Simulation summary

SnS-structured monolayer PbGeSSe with Ge and S uppermost and Pb and Se lowermost, relaxed from a polar start / DFT-PBEsol (remark: not checked against measurements) / effective charge of a metal atom over its polar displacement 4.1 e